## LaBi3S6 [Pmn21]
HSE results
calculated band gap: 2.11 eV

## Hf<sub>3</sub>Ni<sub>3</sub>Sb<sub>4</sub> [I-43d], compare: mixture
RPBE against the same mixture results
energy above the competing-phase mixture (RPBE): 27 meV per atom